First-principles data

Within r²SCAN, Sc₂GaInN₄ (Pm, no. 6) is found to have a ⟨d_NN⟩ (Sc site, 4-fold coordination) of 2.094 angstrom. Within PBEsol, ScAl7N8 (Cm) is found to have a ⟨d_NN⟩ (Sc site, 4-fold coordination) of 2.033 angstrom.